With HSE06 hybrid DFT, we obtain for the nitrogen-calcium pair (N$_{\mathrm{O}}$–Ca$_{\mathrm{La}}$) in rhombohedral lanthanum aluminate (R$\bar{3}$c) (global-minimum configuration found for each charge state) (remark: rough, as the host's stress is far from linear; depends on the cell's size; its two charges lie on unlike sites or axes; not checked against measurements) a pressure coefficient of ε(+4/+3) − E$_V$ of -23 meV/GPa and a d[E$_C$ − ε(+4/+3)]/dP of 13 meV/GPa.